Formula & System & Method & Remark & Result \\
\hline
isolated neutral Na–Cr diatomic system & lowest state identified, spin-unrestricted SCF & scalar-relativistic MP2 & unlike r2SCAN's & N↑ − N↓ at 0.7 Å separation 1 \\
isolated neutral Mn–In diatomic system & lowest state identified, spin-unrestricted SCF & scalar-relativistic Hartree-Fock & unlike r2SCAN's & N↑ − N↓ at 2.2 Å separation 8 \\